DFT results

Compound & Symmetry & System & Functional & Result & lab value \\
\hline
Sr$_2$Pt$_3$Sn & R$\bar{3}$m & fixed Sr$_2$Rh$_3$Sn cell & r2SCAN+D3(BJ)-ATM+SOC & density of states within about 0.2 eV of the Fermi level 0.468 states/eV per atom & - \\
SrBa$_2$PbTeSe$_3$ & Pm & - & optB88-vdW & volume 35.7 Å³/atom & - \\
SrCuGe$_2$ & R$\bar{3}$m & - & MACE-MPA-0 (machine-learned potential) & shear modulus (Hill average) 23.29 GPa; Young's modulus (Hill average) 61.25 GPa; elastic constant C11 99.98 GPa; elastic constant C12 44.74 GPa; elastic constant C13 32.62 GPa; elastic constant C33 82.07 GPa & - \\
In$_6$PSb$_2$As$_3$ & C2 & - & PBEsol & longitudinal speed of sound in a polycrystal 3.915 km/s; transverse speed of sound in a polycrystal 2.109 km/s; elastic Debye temperature 226.4 K & - \\
ordered Mg$_{0.75}$Cd$_{0.25}$B$_2$ & P6/mmm & - & BEEF-vdW & density of states within about 0.4 eV of the Fermi level 0.216 states/eV per atom; shear modulus (Hill average) 99.86 GPa; Young's modulus (Hill average) 245.0 GPa; elastic constant C11 407.7 GPa; elastic constant C12 73.96 GPa; elastic constant C13 37.78 GPa & - \\
YPd & Cmcm & - & r2SCAN+rVV10 & volume 22.0 Å³/atom & - \\
Mg4SSe3 & R3m & - & r2SCAN0+SOC & computed band gap 4.57 eV & - \\
Al2S3 & Cc & - & WC & formation energy -1.08 eV/atom & Al2S3 (P61): formation enthalpy = -724 kJ/mol (single crystal, 298 K) \\